1. Pd3Cu2In (No. 65): DFT-PBEsol lowest zone-centre optic mode frequency (negative when imaginary) 78.62 cm^-1
2. Ca4PdIn (No. 15): DFT-PBEsol lowest zone-centre optic mode frequency (negative when imaginary) 46.23 cm^-1
3. Fr2GeAs2 (No. 72): DFT-PBEsol lowest zone-centre optic mode frequency (negative when imaginary) 29.74 cm^-1
4. Ni2AgSn4 (R-3m): PET-OMat-S (machine-learned potential) lowest zone-centre optic mode frequency (negative when imaginary) 60.09 cm^-1
5. VW2GeSi5 (No. 107): PET-OMat-S (machine-learned potential) lowest zone-centre optic mode frequency (negative when imaginary) 104.3 cm^-1
6. Pb2CdSe2Te (No. 71): MACE-MPA-0 (machine-learned potential) lowest zone-centre optic mode frequency (negative when imaginary) 32.03 cm^-1
7. Ni5As (No. 12): PET-OMat-S (machine-learned potential) lowest zone-centre optic mode frequency (negative when imaginary) 80.62 cm^-1
8. HfTiSi (Pnma): MACE-MPA-0 (machine-learned potential) lowest zone-centre optic mode frequency (negative when imaginary) 80.89 cm^-1
9. TaNbW2 (Fm-3m): DFT-PBEsol lowest zone-centre optic mode frequency (negative when imaginary) 160.8 cm^-1
10. BaCaZn2Sn2 (P-3m1): DFT-PBEsol lowest zone-centre optic mode frequency (negative when imaginary) 21.53 cm^-1
11. Y3PSe2 (No. 164): PET-OMat-S (machine-learned potential) lowest zone-centre optic mode frequency (negative when imaginary) 93.76 cm^-1
12. Fe2NiGa (No. 216): SevenNet-0 (machine-learned potential) lowest zone-centre optic mode frequency (negative when imaginary) 144.1 cm^-1